the gas-phase dissociative ionization e⁻ + SnH3(iPr) → SnH2(iPr)⁺ + H + 2 e⁻ was studied in CCSD(T)//ωB97X-D3(BJ) (remark: not checked against measurements), where its 0 K thermochemical limit for the reaction equals 10.17 eV.
B on Ge's site next to a vacancy of Si in zinc-blende SiGe [F-43m] (an ordered alloy, charge 0, spin 1/2, about Cs symmetry, nucleus: Si with 4 Ge at 2.39 to 2.43 Å, 5.95 Å from the atom with the most spin, mean of 2 alike) was studied in PBEsol on HSE06 geometries (remark: the isotropic part lacks core polarization), where its ²⁹Si isotropic hyperfine coupling constant equals -16.7 MHz and its ²⁹Si anisotropic hyperfine parameter b (with A∥ = a + 2b) equals -4.09 MHz.
Within r2SCAN+rVV10, the band of the Si-H stretch of SiH bonded to three Si (2 modes per cell) at the reacting site before the step Si2H5* → SiH* + SiH4(g) (at two bonded surface atoms (Si-Si2H5 and Si-H)) on otherwise H-terminated Si(110) (A_cell = 1.3 nm²) is found to have an intensity-weighted centroid of the harmonic frequencies of 2162 cm^-1, a Morse-estimated fundamental ν_01 of 2083 cm^-1 and a harmonic frequency of the deuterated isotopologue (D replacing H) of 1554 cm^-1.
Within optB88-vdW//rev-vdW-DF2, the reaction SiH2SiH2* → 2 SiH2* on Si-terminated tetragonal WSi2(112) (remark: the same calculation in rev-vdW-DF2 missed its lab check) is found to have an activation barrier relative to the adsorbed reactant of 0.93 eV.
Within optB88-vdW//rev-vdW-DF2, N(CH₃)₂-covered Si/Ti-terminated Ti₅Si₃(0001) (lateral cell area: 1.44 nm²) (remark: not checked against measurements; its magnetic state may differ from rev-vdW-DF2's) is found to have a Ē_f per adsorbate (θ = 4.2 nm⁻², zero of energy: CH₄(g), NH₃(g), H₂(g)) of 0.60 eV.
Within HSE06 on r2SCAN+rVV10 geometries, monoclinic (P21/c) HfO2 with Gd on 12.5% of the cation sites, Ti on 6.25% of the cation sites and compensating vacancies on 3.12% of the O sites (stress-free, one quasi-random Hf26Gd4Ti2O62 cell) (remark: not checked against measurements; 4f levels left out) is found to have a calculated band gap (counting any defect levels) of 4.54 eV.
The reaction O-H* + O-GaMe2* → (O)2GaMe* + CH4 (later ligand exchange; following O-H* + GaMe3 → O-GaMe2* + CH4; the grafted Ga is bonded to one O and one OH of the surface) on hydroxylated bixbyite In2O3(111), with 3.4 bridging OH per nm² (1.78 nm² cell) was studied in transition-state theory on ωB97M-V//r2SCAN+rVV10 (remark: r2SCAN+rVV10 missed its lab check on barriers; a lower path may exist; may be largely strain), where its log10 of the rate constant in s⁻¹ at 100 °C equals -9.4, its log10 of the rate constant in s⁻¹ at 200 °C equals -4.7, its log10 of the rate constant in s⁻¹ at 300 °C equals -1.7 and its log10 of the rate constant in s⁻¹ at 400 °C equals 0.5.
Within r2SCAN+rVV10//rev-vdW-DF2, Ru(acac)3 on Ru(0001) precovered with 7.5 × 10¹⁴ H atoms/cm² (1.59 nm² cell, acac: acetylacetonate) (remark: the same calculation in rev-vdW-DF2 missed its lab check on clean surfaces) is found to have an adsorption energy E_ads (negative = bound) of -3.33 eV and a change in E_ads with respect to the pristine surface (positive = less strongly bound) of 0.47 eV.
the (101̄5)-twin boundary in WC-prototype MoP was studied in r2SCAN (remark: not checked against measurements; a lower structure may exist), where its ideal work of separation referenced to relaxed pristine surfaces equals 3.95 J/m².
Within transition-state theory on optB88-vdW//r2SCAN+rVV10, the reaction O-H* + MoO2Cl2 → O-MoO2Cl* + HCl at a full inhibitor layer of bis(dimethylamino)dimethylsilane (bound by SiMe2(NMe2)2 + H* → SiC4H12N* + C2H7N; 2.1 per nm²), less one molecule per cell, on a-SiO₂ slab with 4.1 surface OH per nm² (A = 1.45 nm², P = 10 Pa) (remark: not checked against measurements; a higher saddle may lie on the way; an unconfirmed saddle; one patch of a glass that a learned potential made; the reference layer relaxed to a lower form; the slab has a lower form; with estimated vibrations) is found to have an activation energy of the reaction from the adsorbed state, from the local Arrhenius slope at 400 °C of 0.80 eV, a log k (base 10, k in s⁻¹) for the surface reaction from the adsorbed state at 400 °C of 7.3, a log10 of the reverse rate constant in s⁻¹ at 400 °C of 11.4 and a log10 of the probability of reaction per gas-surface collision at 400 °C of -5.4.
the dissociation of adsorbed Ta(N(CH₃)₂)3 into adsorbed Ta(N(CH₃)₂)2 and N(CH₃)₂ on Si-terminated TaSi₂(101̄2) was studied in harmonic transition-state theory on rev-vdW-DF2 (remark: this method missed its lab check on barriers; the barrier may be too low, as DFT didn't follow the whole path), where its log10(k_f/s⁻¹) at 200 °C equals 8.7, its log10(k_f/s⁻¹) at 300 °C equals 9.5, its log10(k_f/s⁻¹) at 400 °C equals 10.1 and its 300 °C reverse rate constant per site at unit coverages, log10(k/s⁻¹) equals 6.1.
Within r2SCAN-D4//PBE0-D3(BJ), the gas-phase reaction cyclo[CH2CHCHCH2CHCHCHCH] → cyclo[CCCH2CHCHCH2CHCH] + H2 (remark: not checked against measurements) is found to have a reaction enthalpy at 298 K of 225.8 kJ mol⁻¹.
the fourth transition state in the aqueous cleavage of the Si-N bond of Si(NH2)3-N(SiH3)2 (a cluster model of silicon nitride) by H3PO4 with H3O⁺ (3 further explicit waters, etchant at 1 mol/L, its parts already together, associative path; at this point: H transfer) was studied in ωB97M-V/SMD//B3LYP-D4, where its Si-N Wiberg bond order (bond to the leaving group) equals 0.65, its intrinsic atomic orbital (IAO) charge on the Si center equals 1.70 e and its q_IAO(leaving N) equals -1.32 e.
electron ionization of gaseous CuH with loss of a neutral hydrogen atom to leave Cu⁺ + 2e⁻ was studied in ωB97M-V//ωB97X-D3(BJ) (remark: not checked against measurements), where its 0 K thermochemical limit for the reaction equals 10.46 eV.
Within r2SCAN+rVV10//rev-vdW-DF2, the surface reaction TiCl₃* → TiCl₂* + Cl* on the Al-terminated γ-TiAl(110) surface (remark: the same calculation in rev-vdW-DF2 missed its lab check; the energy of spin polarization is rev-vdW-DF2's; the slab's lower magnetic state isn't used) is found to have an activation barrier relative to the adsorbed reactant of 0.47 eV.
an O vacancy near the interface of amorphous HfO2 on amorphous InGaZnO4 (0.8 Å into the amorphous HfO2 from interface 1, at a site bonded to 1 Ga + 2 Hf + 1 Zn) was studied in TASK (remark: one site in one model; a nearby site is lower; a lower state of another sort isn't counted; includes a wider rearrangement of the stack; not converged with the cell's size; a lower structure may be missing; the same calculation in HSE06 missed its lab check), where its effective U for charge state +1 equals -1.85 eV.
Within r2SCAN+rVV10, wz-AlN containing Mg and Hf at overall cation-site fractions of 12.5% and 12.5%, with both dopants limited to every other (0001) cation layer (relaxed lattice, Al₃₆Mg₆Hf₆N₄₈ simulation cell) is found to have an effective coordination number of N of 3.9 and a mean bond length at N sites of 1.929 Å.
Within rev-vdW-DF2, atomic B adsorbed on Ni-terminated δ-Ni2Si(100) (axes b < a < c) (remark: this method missed its lab check) is found to have a formation energy referenced to gas-phase BH₃ and H₂ of -0.43 eV.
Within CCSD(T)//PBE0-D3(BJ), the gas-phase reaction HfCl4 + HF → HfFCl3 + HCl (remark: not checked against measurements; the reactants first form a complex; the barrier from the reactants' complex may be much higher) is found to have a ΔH^‡ at 298 K for one step, referenced to isolated reactants of 4.7 kJ mol⁻¹.
The reaction HCl(g) → HCl(surface, split or whole) on rearranged bare (010)-oriented beta-Ga₂O₃ surface that has adsorbed 7.3 × 10¹⁴ HCl molecules/cm² (A = 1.37 nm² per surface cell) was studied in HSE06//r2SCAN+rVV10 (remark: not checked against measurements; a rebuilt layer, which a real surface needn't reach), where its mean reaction energy between zero coverage and this coverage equals -1.65 eV and its avg. reaction energy, initial coverage 5.1 nm⁻², final coverage as stated equals -1.12 eV.
An inhibitor layer of trimethoxy(propyl)silane (bound by Si(nPr)(OMe)3 + H* → SiC5H13O2* + CH4O) on a-TiO₂ slab with 4.1 surface OH per nm² (slab cell with a surface area of 1.46 nm²) was studied in r2SCAN+rVV10 (remark: this method missed its lab check on layers' densities and losses; one patch of a glass that a learned potential made; sensitive to the site), where its full-layer coverage, until sites run out or further molecules gain over 0.8 eV less than the first equals 2.0 molecules per nm².
The reaction O-H* + Ru(tmm)(CO)3 → O-Ru(CO)3(tmm·H)* (Ru(tmm)(CO)3 = tricarbonyl(trimethylenemethane)ruthenium) on amorphous Ta2O5 with 4.7 OH per nm² (1.27 nm² cell, gas at 10 Pa) was studied in transition-state theory on r2SCAN+rVV10 (remark: this method missed its lab check on sticking probabilities; a lower path may exist; one patch of a glass that a learned potential made; the product can fall back, so it assumes a further step that takes 1 s; the slab has a lower form), where its common logarithm of the net per-site reaction rate in s⁻¹ at 150 °C, competition from other reactions ignored equals -4.5, its common logarithm of the net per-site reaction rate in s⁻¹ at 250 °C, competition from other reactions ignored equals -6.3, its common logarithm of the net per-site reaction rate in s⁻¹ at 350 °C, competition from other reactions ignored equals -7.6 and its common logarithm of the net per-site reaction rate in s⁻¹ at 450 °C, competition from other reactions ignored equals -8.5.
A Ga atom (bonded to 5 O; to 6 O without the defect; 3.89 Å from the defect) at an O vacancy (charge 0; the missing O was bonded to 2 In and 2 Ga; nearest metals In at 2.0 Å, In at 2.0 Å, Ga at 2.1 Å, Ga at 2.5 Å and Ga at 3.1 Å) in amorphous In-Ga oxide (In:Ga = 1:5) was studied in r2SCAN (remark: not checked against measurements; a learned potential made the glass; with the core hole its sign may differ), where its Ga 1s BE shift (initial state only) vs. mean Ga BE of the defect-free film equals -0.16 eV and its Ga 1s BE shift (initial state only, same atom, defective minus pristine) equals -0.09 eV.
an isolated neutral Ni–Ni atom pair (lowest state found, V(r)/(Z_1Z_2e²/4πε_0r)) was studied in scalar-relativistic r2SCAN (remark: not checked against measurements), where its screening function at r = 0.6 Å equals 0.0332, its screening function at r = 0.7 Å equals 0.0220, its screening function at r = 0.8 Å equals 0.0150, its screening function at r = 0.9 Å equals 0.0101, its screening function at r = 1 Å equals 0.00661 and its screening function at r = 1.1 Å equals 0.00427.
Within RPBE//r2SCAN+rVV10, the etch step (*Ge)2GeBr2 + HBr(g) → (*Ge)GeBr3 + *GeH (HBr breaking the Ge-Ge back bond; once the site has reacted with 1 Br2) on Ge(100)-(2×1), with one Br on each dimer atom (1.28 nm² cell) (remark: r2SCAN+rVV10 missed its lab check on barriers; includes the strain of a crowded layer; one ligand starts as a bridge to another atom; other bonds change too) is found to have an activation energy from the adsorbed state of 2.60 eV, a ΔE_TS vs. isolated reactants of 2.62 eV and a reverse barrier height of 0.45 eV.
Within ωB97M-V/SMD//B3LYP-D4 with no outer waters, the aqueous conversion of [Ca(SO4)(H2O)5] (distorted pentagonal bipyramidal, singlet, ligand bound by 2 sulfuryl O) to [Ca(SO4)(H2O)6] (capped trigonal prismatic, singlet, ligand bound by 1 sulfuryl O) (balanced by liquid water; ligand, in any protonation state: sulfate) (remark: not checked against measurements) is found to have a standard Gibbs free energy change at 25 °C of 7.7 kJ mol⁻¹.
defect-free O site near the all-amorphous interface of Al₂O₃ on InGa₃Zn₂O₈ (3.9 Å into the amorphous InGa3Zn2O8 from interface 2, total charge +1, reaction: O-H → H on another O, sought towards the channel's middle) was studied in r2SCAN (remark: one path at one site in one model; only H's modes are counted; not checked against measurements), where its zero-point energy correction to the forward activation energy, with hydrogen equals -0.152 eV, its ΔZPE of the forward barrier for D equals -0.108 eV, its zero-point shift of the backward barrier, protium equals -0.123 eV, its zero-point energy correction to the reverse barrier for deuterium equals -0.087 eV, its reaction-energy shift from zero-point motion for ¹H equals -0.029 eV and its zero-point energy correction to the reaction energy, with deuterium equals -0.020 eV.
Hf(NH)F4 adsorbed on Hf/N-terminated HfN(100) was studied in r2SCAN+rVV10//rev-vdW-DF2 (remark: the same calculation in rev-vdW-DF2 missed its lab check; the program warned about an electronic state), where its formation energy w.r.t. Hf(s) + HF(g) + NH₃(g) + H₂(g) equals -12.98 eV.
Within detailed balance with unit sticking on r2SCAN+rVV10//rev-vdW-DF2, adsorbed CH₃NH₂ on Al/Rh-terminated RhAl(110) (remark: the same calculation in rev-vdW-DF2 missed its lab check on binding energies) is found to have a log₁₀ of the desorption rate coefficient in s⁻¹ at 200 °C of 5.1, a log₁₀ of the desorption rate coefficient in s⁻¹ at 300 °C of 7.0 and a log₁₀ of the desorption rate coefficient in s⁻¹ at 400 °C of 8.4.
Within r2SCAN+rVV10//rev-vdW-DF2, the reaction AlCpCl* → Al(Cp)* + Cl* on Al/Ni-terminated NiAl(110) (remark: this method puts whole depositions too far uphill) is found to have a reaction energy E_rxn, non-interacting separate adsorbates of -0.13 eV.
a single Al atom on unsupported monolayer hexagonal BN with one B vacancy at 2% equibiaxial tensile strain was studied in RPBE on r2SCAN+rVV10 geometries (remark: the same calculation in r2SCAN+rVV10 missed its lab check; the saddle is unconfirmed), where its relative energy of the permeation transition state (reference: isolated atom) equals -10.19 eV and its energy change from an adatom on the pristine sheet to the transition state for crossing the sheet equals -10.22 eV.
Within r2SCAN+rVV10, the reaction Ru(tmm)(CO)3 → Ru(tmm)(CO)2* + CO (Ru(tmm)(CO)3 = tricarbonyl(trimethylenemethane)ruthenium) at a full inhibitor layer of acetylacetone (enol) (bound by Hacac + OH* → C5H7O2* + H2O; 3.0 per nm²), less one molecule per cell, on hydroxylated monoclinic ZrO2(-111), with 4.5 bridging OH per nm² (1.33 nm² cell) (remark: a spectator ligand has slipped on or left its metal; the reference layer relaxed to a lower form) is found to have a r‡(Ru–O) for the reacting atoms of 2.39 Å and a r‡(Ru–C) for the reacting atoms of 2.68 Å.